Computed values

F2 O2 Xe1 in Cmcm
functional: r2SCAN+rVV10
E_form: 0.07 eV atom⁻¹

K2Sb2B2O7 in P-3m1
functional: r2SCAN+rVV10
D_calc: 4.34 g/cm³
energy relative to competing phases: 13 meV atom⁻¹
cohesion energy: 5.17 eV atom⁻¹

Hg1 S3 Zn2 in Imm2
functional: r2SCAN+rVV10
remark: without LO-TO splitting
highest phonon wavenumber at q = 0 (without LO–TO splitting): 335 1/cm

Na2AgAlP2 in Ibam
functional: r2SCAN
low-frequency dielectric constant: 14.1